First-principles data

bare Ru(0001) surface, surface Ru atom (bonded to 9 Ru, and to Si of the adsorbate; level with the adsorbate-free surface's top heavy atom; one of 3 alike) beside the adsorbed product of the step SiH2Cl* → SiH2* + Cl* (earlier: SiH2Cl2 dissociates at its bond to Cl), coverage 0.99 per nm² by RPBE ΔSCF on r²SCAN+rVV10 geometries (remark: its lab check passed, but had no case like this; two H had left the Si atom beforehand, which the equation doesn't show; the product may have lower forms) → core-level Ru 3d5/2 binding energy (from the Fermi level, calibrated to one measured line) 279.63 eV, core-level Ru 3d5/2 binding-energy shift (relative to the substrate's own line) -0.37 eV
Si (Fd-3m), ordered alloy with Al on 1 of 16 Si sites, neutral Si15Al cell of symmetry F-43m, in tension along [111], other stresses relaxed by r2SCAN → true tensile stress (at 15% tensile strain) 19.2 GPa, true tensile stress (at 17.5% tensile strain) 20.3 GPa, true tensile stress (at 18.8% tensile strain) 20.3 GPa, true tensile stress (at 20% tensile strain) 20.3 GPa, true tensile stress (at 21.2% tensile strain) 20.3 GPa, true tensile stress (at 22.5% tensile strain) 19.5 GPa
am-InGaZnO4, In atom (bonded to 6 O; 2.54 Å from the defect) at interstitial H (charge +1; as a hydroxyl; nearest metals In at 2.5 Å, In at 2.7 Å, Ga at 2.7 Å, Ga at 2.9 Å and In at 3.1 Å) by LAK on r²SCAN geometries (remark: such values missed their lab check, which had only other elements; a learned potential made the glass) → quadrupole coupling C_Q of ¹¹⁵In 108 MHz
gaseous InBr3(thf), name: tribromo(tetrahydrofuran)indium by ωB97M-V//ωB97X-D3(BJ) → Br 4p share of the orbital emptied by vertical ionization 99 %, root-mean-square radius of the orbital emptied by vertical ionization 1.9 Å
gas-phase reaction Al(CH3CH(CH3)O)(CH3)2 + SiH(OSiH3)3 → AlH(CH3CH(CH3)O)(CH3) + Si(CH3)(OSiH3)3, second reactant: a molecular model of a hydride; surface modeled: silica by transition-state theory with Eckart tunneling on r²SCAN-D4//ωB97X-D3(BJ) (remark: not checked against measurements) → log10 of the rate constant in cm³ molecule⁻¹ s⁻¹ (100 °C, high-pressure limit) -28.8, log10 of the rate constant in cm³ molecule⁻¹ s⁻¹ (200 °C, high-pressure limit) -26.4, log10 of the rate constant in cm³ molecule⁻¹ s⁻¹ (300 °C, high-pressure limit) -24.8, log10 of the rate constant in cm³ molecule⁻¹ s⁻¹ (400 °C, high-pressure limit) -23.7
the aqueous equilibrium [Ru(H2O)6]³⁺ + C9H6NO⁻ ⇌ [Ru(C9H6NO)(H2O)4]²⁺ + 2 H2O, ligand, in any protonation state: 8-hydroxyquinolinate by PBE0-D3(BJ)/SMD//B3LYP-D4 with no outer waters (remark: the same calculation in ωB97M-V/SMD missed its lab check; the method's mean absolute error on like measurements is 8.8 log units) → log10 of the binding constant at 25 °C 38.0
the third transition state in the aqueous cleavage of the Si-N bond of Si(NHSiH3)2(NH2)-NHSiH3 (a cluster model of silicon nitride) by HF with H3O⁺, 3 further explicit waters, etchant at 1 mol/L, its parts already together, associative path; at this point: Si-N breaks by ωB97M-V/SMD//B3LYP-D4 → Si-N Wiberg bond order (bond to the leaving group) 0.19, intrinsic atomic orbital charge on the central Si 1.83 e, intrinsic atomic orbital charge on the leaving N -0.98 e
Si (Fd-3m) with C on 1.56% of the Si sites (7.7×10²⁰ cm⁻³), periodic array of neutral dopants, at the undoped r2SCAN lattice, no spin-orbit coupling by HSE06 on r²SCAN geometries (remark: not checked against measurements) → number of free carriers per dopant in the host's bands 0.00, computed band gap of the undoped host 1.142 eV, computed gap between the doped cell's filled and empty bands (at the sampled k-points) 1.140 eV
amorphous In-Ga-Zn-O (In:Ga:Zn = 1:2:1), In atom (neighbours O at 2.03, 2.12, 2.14, 2.16, 2.26 and 2.59 Å; nearest metal Ga at 3.24 Å; 2.59 Å from the defect) at interstitial H (charge +1; as a hydroxyl; nearest metals In at 2.5 Å, Ga at 2.5 Å, In at 2.6 Å, Ga at 3.0 Å and Ga at 3.0 Å) by r²SCAN ΔSCF (remark: not checked against measurements; a learned potential made the glass; includes a lasting rearrangement of the glass; without the cell's charged background, about 0.2 eV higher per unit of positive charge) → core-level In 3d binding-energy shift (relative to its element's mean in the defect-free film) 0.10 eV
product complex for the gas-phase ligand-exchange reaction InF3 + AlH(CH3)2 → InHF2 + Al(CH3)2F, singlet by ωB97X-D3(BJ) → In-F distance (bond that the reaction breaks) 2.12 Å, In-F Mayer bond order (bond that the reaction breaks) 0.34, Al-H distance (bond that the reaction breaks) 4.21 Å, Al-H Mayer bond order (bond that the reaction breaks) 0.00, In-H distance (bond that the reaction forms) 1.68 Å, In-H Mayer bond order (bond that the reaction forms) 0.97
gaseous Mo(N(CH3)2)3Cl by ωB97X-D3(BJ) → dipole moment 3.88 D
He–O pair (neutral atoms, isolated), lowest electronic state found, relative to the separate atoms by scalar-relativistic ωB97M-V (remark: not checked against measurements) → interaction energy (0.6 Å apart) 17.37 eV, interaction energy (0.7 Å apart) 8.827 eV, interaction energy (0.8 Å apart) 5.037 eV, interaction energy (0.9 Å apart) 3.384 eV, interaction energy (1 Å apart) 2.674 eV, interaction energy (1.1 Å apart) 2.381 eV